First-principles data

amorphous InGaZnO_x (In/Ga/Zn molar ratio 4/1/1), O atom (bonded to 3 In; 3.00 Å from the defect) at an O vacancy (charge +2; the missing O was bonded to 2 In and 1 Zn; nearest metals In at 2.3 Å, Zn at 2.4 Å, In at 2.6 Å, Zn at 2.9 Å and In at 3.1 Å) by r2SCAN meta-GGA (remark: such values missed their lab check; a learned potential made the glass) => ¹⁷O quadrupolar coupling constant C_Q 6.34 MHz, electric field gradient asymmetry parameter 0.20
tungsten [#229], periodically ordered alloy containing 1 Mn_W per 16 W lattice sites, neutral W15Mn supercell, space group Pm-3m, uniaxial tension along [100], transverse stresses relaxed by r2SCAN meta-GGA => volumetric strain at a tensile strain of 15% 4.9 %, volumetric strain at a tensile strain of 17.5% 5.1 %, volumetric strain at a tensile strain of 20% 4.9 %
single In atom on suspended 1H-MoS2 monolayer with a nearest opposite-face pair of S vacancies at 6% biaxial tension by RPBE on r2SCAN+rVV10 geometries (remark: not checked against measurements; the saddle is unconfirmed; assumes that the spin changes freely; leaving the opening costs more) => barrier to cross the sheet from its landing position 1.22 eV, through-plane migration barrier across the sheet from the deepest site 1.03 eV
chlorine-assisted abstraction BH3* + Cl* → BH2* + HCl* on Ir(111) precovered with 7.8 Cl per nm², periodic surface cell of 1.03 square nanometres by rev-vdW-DF2 (remark: this method missed its lab check on clean surfaces' barriers; the layer rearranges into a higher form than its reference, and a lower one may exist; the search may have missed a lower arrangement of the layer; further bonds break past the saddle) => reaction barrier referenced to the separately adsorbed reactants 0.88 eV
threefold-coordinated Si atom bonded to two Si and one O, close to the HfSiO4/Si(001) interface, 0.7 Å into the Si from interface 1, the upper (001) face of Si against HfSiO4, total charge 0, reaction: Si-H + HCl → Si-Cl + H2 by r2SCAN + harmonic transition-state theory (remark: one path at one site in one model; only H's modes are counted; no tunnelling; not checked against measurements) => kf,H/kf,D at 125 °C 1.5, kf,H/kf,D at 400 °C 1.4
P vacancy near the interface of coherently strained In0.5Ga0.5As on InP(001), 5.2 Å from interface 1 on the InP side, site with 4 In neighbors by HSE06 hybrid DFT (remark: one site in one model) => spin-only total magnetic moment of the supercell, charge state -1 0.00 μB, shortest In-In distance across the vacancy in charge state -1 3.07 Å
monoclinic ZrO2 [P21/c], Ag on Zr's site, charge +2, spin 1/2, about C1 symmetry, nucleus: O with 1 Ag at 2.06 Å and 3 Zr at 2.19 to 2.38 Å, 2.72 Å from the atom with the most spin by HSE06 hybrid DFT (remark: a lower, rearranged state exists) => ¹⁷O hyperfine coupling (Axx + Ayy + Azz)/3 -5.92 MHz, electron–nuclear dipolar coupling constant T for ¹⁷O (A∥ = A_iso + 2T) -5.62 MHz, quadrupolar coupling constant χ of oxygen-17 -7.98 MHz, asymmetry parameter η 0.17, Voronoi spin population of the atom 0.038 electrons, Ns↑ − Ns↓ in the atom's PAW sphere 0.001 electrons
amorphous Ti48C12N40, melt-quenched by GGA-PBEsol (remark: some light atoms bonded to each other; a learned potential made the glass) => N(EF) 0.39 states/(eV atom)
MeOH adsorbed on zinc-blende ZnS(110), with one H2S for each top Zn, a third of them split into SH and H, coverage 0.82 per nm², intact by rev-vdW-DF2//r2SCAN+rVV10 (remark: not checked against measurements; the surface is metastable, as it has a lower form) => Ead (negative values indicate attraction to the surface) -0.58 eV
reaction Ru(CH3NC(CH3)NCH2)(Me-amd)(CO)2* → Ru(Me-amd)(CO)2* + CH3NC(CH3)NCH2* on Al/Ru-terminated RuAl(110), Me-amd: N,N'-dimethylacetamidinate by RPBE//rev-vdW-DF2 (remark: this method puts whole depositions too far uphill) => energy of reaction with all species adsorbed separately -0.58 eV
the gas-phase protolysis MoHCp(CO)3 + N2H4 → Mo(NH2NH)Cp(CO)3 + H2 by PBE0-D3(BJ)//ωB97X-D3(BJ) (remark: the same calculation in ωB97M-V missed its lab check on activation energies; part of the path wasn't followed, so the barrier may be higher) => activation enthalpy at 298 K relative to the separated reactants on the singlet surface 234.4 kJ mol⁻¹
hydrolytic cleavage of the silicon–oxygen bond of the SiO2 model compound Si(OSiH3)2(OH)-OH by H2O in an aqueous medium, 3 additional explicit water molecules, pure water, associative mechanism by ωB97M-V/C-PCM//B3LYP-D4 (remark: this method missed its lab check; in ωB97M-V/SMD it lies below a neighboring minimum, so is no barrier from that side) => free energy at 25 °C of the second activated complex (2 hydrogen transfers) relative to the sum of the individual reactant free energies 96.6 kJ mol⁻¹, relative Gibbs energy of the third transition state (hydrogen transfer, 25 °C, separated reactants = 0) 85.6 kJ mol⁻¹, ΔG‡ of TS4 (Si–O bond scission) measured from the separated reactants at 25 °C 51.1 kJ mol⁻¹
SiH3SiHSiH3 adsorbed on Si-terminated tetragonal MoSi2(112) precovered with 3.6 (Cp) per nm², periodic surface cell of 1.65 square nanometres by optB88-vdW//rev-vdW-DF2 (remark: the same calculation in rev-vdW-DF2 missed its lab check on clean surfaces; the layer rearranges into a higher form than its reference, and a lower one may exist; the search may have missed a lower arrangement of the layer; the clean surface's cell may differ in width) => shift in adsorption energy vs. the clean surface (positive if weaker) 1.27 eV
ordered Hf0.5Zr0.5O2 [#7], W-Y pair (W_Hf–Y_Hf), polar orthorhombic phase, Hf and Zr in alternate (001) planes, charge -1, spin 1, about C1 symmetry, nucleus: O with 1 W at 2.06 Å, 2 Zr at 2.11 to 2.22 Å and 1 Y at 2.35 Å, 2.06 Å from the atom with the most spin by HSE06 hybrid DFT => ¹⁷O hyperfine coupling (Axx + Ayy + Azz)/3 0.91 MHz, electron–nuclear dipolar coupling constant T for ¹⁷O (A∥ = A_iso + 2T) 2.73 MHz, quadrupolar coupling constant χ of oxygen-17 -2.65 MHz, asymmetry parameter η 0.10, Voronoi spin population of the atom 0.063 electrons, p contribution to the site's PAW-sphere spin magnetisation 0.017 electrons
cubic scandia [#206], N-vacancy pair (N_O–v_Sc), charge +2, on the Sc site with 6 O at 2.08 to 2.16 Å, atom: Sc with 5 O at 2.01 to 2.11 Å, 2.3 Å from the defect by r2SCAN meta-GGA => ground-state Bader charge of Sc 2.02 e, defect-induced change in the Bader charge on scandium -0.05 e
Si vacancy near the SiO2/4H-SiC(11-20) interface, interface 1, site 0.7 Å inside 4H-SiC, with 3 C and 1 O nearest neighbours bonded by HSE06 hybrid DFT (remark: one site in one model; the defect moves or rebonds away from this site) => spin-only total magnetic moment of the supercell, charge state +2 0.00 μB, shortest C-C distance across the vacancy in charge state +2 1.47 Å
dimerized silicon (100)-(2×1) with one Si–H bond per dimer atom, reaction Si-H* + Ta(NtBu)(NEt2)3 → Si-Ta(NtBu)(NEt2)2* + HNEt2 (ligand exchange on a hydrogen-ended surface), computational cell spanning 1.18 nm^2 by r2SCAN+rVV10 (remark: crowded by its periodic images) => saddle-point distance R(H···N) of the bond formed in the reaction 1.31 Å, saddle-point distance R(Ta···Si) of the bond formed in the reaction 4.42 Å, TS bond length of the scissile Si-H bond 1.86 Å, TS bond length of the scissile Ta-N bond 2.13 Å, lower limit for the imaginary reaction-coordinate frequency of the activated complex 946 cm-1
monoclinic hafnia [#14], C-La pair (C_O–La_Hf), oxygen site having 3 hafnium neighbours, mean distance 2.08 Å, excess of spin-up over spin-down worth 1 μB at charge +2 and 2 μB at charge +1, charge +2 relaxed to a metastable form by DD-r2SCAN + one-dimensional multiphonon theory with HSE06 coupling (remark: it has rearranged away from the named sites; one charge is never the lowest (negative U); from an extrapolated curve; other routes probably dominate; such values missed their lab check badly, and real capture can be far faster) => direct MPE electron capture cross section at 300 K (initial charge +2) 1.2e-22 cm²
the gas-phase oxidative addition Rh(CH2CHCH2)(CO)2 + GeH4 → RhH(CH2CHCH2)(GeH3)(CO)2 by transition-state theory with Eckart tunneling on PBE0-D3(BJ)//ωB97X-D3(BJ) (remark: the same calculation in ωB97M-V missed its lab check on rates; part of the path wasn't followed, so the barrier may be higher; may be far slower at low pressure) => log₁₀ of the second-order rate constant (cm³ molecule⁻¹ s⁻¹) in the infinite-pressure limit at 100 °C -14.8, log₁₀ of the second-order rate constant (cm³ molecule⁻¹ s⁻¹) in the infinite-pressure limit at 200 °C -14.6, log₁₀ of the second-order rate constant (cm³ molecule⁻¹ s⁻¹) in the infinite-pressure limit at 300 °C -14.4, log₁₀ of the second-order rate constant (cm³ molecule⁻¹ s⁻¹) in the infinite-pressure limit at 400 °C -14.3
SiH(NMe2)3 adsorbed on bare wurtzite ZnO(10-10), non-dissociative adsorption, θ = 0.75 nm⁻² by RPBE-D3//r2SCAN+rVV10 (remark: not checked against measurements; partly dissociated, with a bond stretched by over 18%; at best metastable, as a reacted form is lower in r2SCAN+rVV10) => Ead (negative values indicate attraction to the surface) -2.49 eV
the second transition state in the aqueous cleavage of the Si-C bond of Si(OH)3-CH3 (a cluster model of a low-k organosilicate) by OH⁻, 2 further explicit waters, etchant at 1 mol/L, associative path; at this point: Si-C breaks and H transfer by ωB97M-V/SMD//B3LYP-D4 => Wiberg index of the scissile Si–C bond to the leaving group 0.19, IAO charge on the central Si atom 1.88 e, intrinsic atomic orbital (IAO) charge of the departing carbon -1.07 e
wurtzite aluminum nitride, Be-H pair (Be_Al–H_i), charge state 0 by r2SCAN meta-GGA => ⟨q_Bader⟩ over 2 N atoms at 3.7 Å from the defect centre -2.40 e, Bader charge on a single Al atom at 5.2 Å from the defect centre 2.40 e
the gas-phase protolysis Mo(N(CH3)2)4 + (CH3)2NNH2 → Mo(CH3N(CH3)NH)(N(CH3)2)3 + HN(CH3)2 by ωB97X-D3(BJ) => Mo-N bond length in the first product (bond formed by the reaction) 2.00 Å, Mayer bond order between the newly bonded Mo and N atoms in the first product 1.16, Hirshfeld atomic charge of molybdenum in product 1 0.61 e, newly formed H–N bond distance in product 2 1.01 Å, Mayer bond order (MBO) of the newly formed H–N bond in the second product 0.98
wet chemical oxidation of the Si-Si bond of Si(SiH3)(OH)2-SiH3 (Si cluster model) with aqueous H2O2, 4 additional explicit water molecules, 1 M etchant, stepwise oxidation by ωB97M-V/SMD//B3LYP-D4 (remark: this method missed its lab check; the change with temperature is unreliable) => ΔG‡ at 80 °C (maximum rise in G from the reactants or any prior minimum) 100.4 kJ mol⁻¹, log10 of the Eyring rate constant per bond (s⁻¹) at 80 °C and 1 M etchant -2.0